Computed values

Crystal  Space group  Case  experimental value  Theory  Result
Li2Zn6FeGaO8(CO3)2  Pc  -  -  r²SCAN+U  formation enthalpy -1.79 eV/atom
Ba2WPN5  #4  -  -  r²SCAN  volume 17.6 Å³ per atom
NiSc2O5  Pbcn  -  -  r²SCAN+U  computed energy gap 1.44 eV
Ba2CuInS4  P-4m2  -  -  r²SCAN  computed energy gap 0.89 eV
SrC2-II  C2/c  -  -  diffusion Monte Carlo on cohesion (with LDA's fixed nodes)  cohesive energy E_coh from diffusion quantum Monte Carlo 5.82 eV/atom
TiCrSi2  #55  -  -  r²SCAN  theoretical density 4.86 g/cm^3; decomposition energy ΔE_d (compound minus competing phases) 50 meV per atom; E_coh 4.87 eV/atom; electronic DOS g(E_F) 0.53 per eV per atom
Ca2CuIn  #176  -  -  r²SCAN  formation enthalpy -0.27 eV/atom
Mg4(BH4)(BO3)2F  #14  -  -  HSE  computed direct gap E_g^dir 5.67 eV
Ni2Pd4Ag  #139  -  -  r²SCAN  volume 14.1 Å³ per atom
Al2MoO5  #194  -  -  r²SCAN  net magnetization 0.00 Bohr magnetons per atom
Co3NiAlSi3(104) surface  #4  spin polarisation off  -  r²SCAN  workfunction 4.85 eV
YH2IO6  #14  -  -  r²SCAN+rVV10  shear modulus of elasticity 55 GPa; modulus of elasticity in tension 126 GPa
Sc2VCr2Ge4  #62  -  -  r²SCAN  computed energy gap 0.00 eV
LiCoF4  #14  -  -  r²SCAN  theoretical density 3.69 g/cm^3; decomposition energy ΔE_d (compound minus competing phases) -21 meV per atom; E_coh 4.17 eV/atom
Ge3MoSe6  #1  -  -  r²SCAN+rVV10  volume 25.3 Å³ per atom
CaCu5-type lanthanum pentanickel  -  -  density = 8.27 g/cm³ (CaCu5 type, from unit cell)  r²SCAN  theoretical density 8.56 g/cm^3; decomposition energy ΔE_d (compound minus competing phases) -33 meV per atom; E_coh 4.77 eV/atom; electronic DOS g(E_F) 0.70 per eV per atom
Tl5Y3S12  #5  -  -  r²SCAN  volume 26.7 Å³ per atom
TmFePd6  #225  -  -  r²SCAN  shear modulus of elasticity 59 GPa; modulus of elasticity in tension 159 GPa
NiOs2O6  #146  -  -  r²SCAN+U  net magnetization 0.22 Bohr magnetons per atom
LuAlO2F2  #15  -  -  r²SCAN  electronic part of the relative permittivity at the r²SCAN level 2.95
Li4Ni3Pd3Nb2O16  #1  -  -  r²SCAN+U  formation enthalpy -1.74 eV/atom
Mo2O3  R-3c  -  -  G₀W₀@HSE06  spin-conserving E_g^dir (G0W0/HSE06) 2.81 eV; spin splitting of the conduction band edge (HSE06+G0W0) 0.00 eV; QP energy gap E_g from HSE06-based G0W0 2.75 eV; valence band edge spin splitting (HSE06+G0W0) 0.00 eV
Zn2Al2O5  P-4m2  -  -  r²SCAN  formation enthalpy -2.53 eV/atom
Li6Mg6GaAlP8  #216  -  -  r²SCANh  volume 18.6 Å³ per atom